Simulation summary

Compound	System	Method	Remark	Isotropic ¹¹B hyperfine coupling constant [MHz]	A_dip(¹¹B) (A∥ = A_iso + 2A_dip) [MHz]
c-boron nitride	H–vacancy defect pair (H(i)–Vac(N)), charge +1, spin 1/2, about C3v symmetry, nucleus: B with 1 H at 1.22 Å and 3 N at 1.54 Å, 1.22 Å from the atom with the most spin	r²SCAN on HSE06 geometries	in a test radical the isotropic part was over 25% off the all-electron value	157	20.2